Simulation summary

formula; space group; case; theory; remark; result
BaLaPd2As2; P-3m1; neutral La vacancy, 24-atom cell; HSE; -; electronic density of states near the Fermi level (within about 0.4 eV) 0.482 states/eV per atom
AgCuTl2Cl6; I4/mmm; neutral Tl(Cl) (site 2 of 2), 30-atom cell; HSE; -; electronic density of states near the Fermi level (within about 0.4 eV) 0.200 states/eV per atom
Fe3Co; Cmmm; -; GGA-PBEsol; -; "electronic density of states near the Fermi level (within about 0.4 eV) 0.734 states/eV per atom; spin polarization P close to the Fermi level 6.48 %; largest local spin magnetic moment μ_spin 2.582 μ_B"
CuMn2Sn2; Pmma; Al(Sn) (6-fold site), 25% Al; GGA-PBEsol; -; "electronic density of states near the Fermi level (within about 0.4 eV) 0.672 states/eV per atom; spin polarization P close to the Fermi level -1.32 %; total spin magnetic moment of the cell 7.579 μ_B; largest local spin magnetic moment μ_spin 2.303 μ_B"
Nb4CoAs; P4/mcc; neutral As-on-Nb antisite, 24-atom cell; r2SCAN+rVV10; -; electronic density of states near the Fermi level (within about 0.4 eV) 0.731 states/eV per atom
hcp ruthenium; -; substitutional vanadium, 4.17% V; GGA-PBEsol; -; electronic density of states near the Fermi level (within about 0.4 eV) 0.818 states/eV per atom
Ba9In4; P-1; -; r²SCAN; -; electronic density of states near the Fermi level (within about 0.4 eV) 1.112 states/eV per atom
Fe9Al15O32; C2/m; N(O) (site 11 of 12), 1 in 32; GGA-PBEsol; not the ground state; "electronic density of states near the Fermi level (within about 0.4 eV) 0.429 states/eV per atom; spin polarization P close to the Fermi level -96.84 %; total spin magnetic moment of the cell 38 μ_B; largest local spin magnetic moment μ_spin 3.557 μ_B"
Ba8Au5Ag; I-4; neutral Vac(Ba) (next to 1 Ag and 2 Au), 28-atom cell; GGA-PBEsol; -; electronic density of states near the Fermi level (within about 0.4 eV) 0.736 states/eV per atom
Ca2RuNiGe2; P-4m2; -; r2SCAN+rVV10; -; electronic density of states near the Fermi level (within about 0.4 eV) 0.574 states/eV per atom
V2P; Pnma; Mo substituting for V (13-fold site), 1 in 16; GGA-PBEsol; -; electronic density of states near the Fermi level (within about 0.4 eV) 0.827 states/eV per atom
La6In2Au10Ag3Ga9; C2; middle pair; HSE; -; electronic density of states near the Fermi level (within about 0.4 eV) 0.426 states/eV per atom
FeIr3; Pm-3m; Pb(Fe), 1 in 8; r²SCAN; -; "electronic density of states near the Fermi level (within about 0.4 eV) 0.889 states/eV per atom; spin polarization P close to the Fermi level 21.83 %; total spin magnetic moment of the cell 25.36 μ_B; largest local spin magnetic moment μ_spin 3.303 μ_B"
Zr3SnTe8; P63mc; -; optB88-vdW; -; electronic density of states near the Fermi level (within about 0.4 eV) 0.411 states/eV per atom
Y4RuCu2Zn; R-3m; -; HISS; -; electronic density of states near the Fermi level (within about 0.4 eV) 0.517 states/eV per atom
Y2PdSe; R-3m; -; GGA-PBEsol; -; electronic density of states near the Fermi level (within about 0.4 eV) 0.645 states/eV per atom
V15W; Cmmm; Ti(V) (site 4 of 7), 6.67% Ti; HSE; doubtful: it relaxed to a cell whose proportions differ from the given one's by over 8%; electronic density of states near the Fermi level (within about 0.4 eV) 1.062 states/eV per atom
Hf3Zr3MnSn2; P-62m; -; HSE; -; electronic density of states near the Fermi level (within about 0.4 eV) 0.697 states/eV per atom
EuBi2O4Cl; P4/mmm; neutral Vac(Eu), 32-atom cell; r²SCAN; -; "electronic density of states near the Fermi level (within about 0.4 eV) 0.448 states/eV per atom; spin polarization P close to the Fermi level 75.71 %; total spin magnetic moment of the cell 15 μ_B; largest local spin magnetic moment μ_spin 5.787 μ_B"
NbPtS4; P2/m; -; GFN1-xTB (tight binding); -; electronic density of states near the Fermi level (within about 0.4 eV) 0.909 states/eV per atom
MgAg3ZnGa; P21/m; -; r2SCAN+SOC; -; electronic density of states near the Fermi level (within about 0.4 eV) 0.262 states/eV per atom
hcp aluminum; -; As(Al), 1 in 36; r2SCAN-L; -; electronic density of states near the Fermi level (within about 0.4 eV) 0.417 states/eV per atom
Pd5Al6; C2/m; -; LDA; -; electronic density of states near the Fermi level (within about 0.4 eV) 0.321 states/eV per atom
YRhAu2; P4/mmm; neutral Vac(Au), 32-atom cell; HSE; -; electronic density of states near the Fermi level (within about 0.4 eV) 0.125 states/eV per atom